GGA-PBEsol gives SrCaZnS3 (Cmcm) an onset of strong absorption (10 per μm) of 3.637 eV, a reflectance at 589 nm of 20.07 %, a refractive index at 589 nm of 2.623, an extinction coefficient at 589 nm of 0.000, a refractive index at 193 nm of 2.119 and an extinction coefficient at 193 nm of 1.772.
MACE-MPA-0 (machine-learned potential) gives CdBa2Sb2(100) surface (Cmc2_1) (4.9 Å film) a surface energy of 0.48 J/m2.
GGA-PBEsol gives Bi3SbS6(100) surface (Cmc2_1) (10.9 Å film) (remark: doubtful: the cells may differ in a second way, such as a distortion that only some of them made, so their differences needn't come from the stated change) a theoretical band gap of 1.50 eV.
GGA-PBEsol predicts that a neutral Ti vacancy (15-fold site) in Ti3InO (Cmcm) (30-atom cell) has a density of states within about 0.4 eV of the Fermi level of 0.662 states/eV per atom.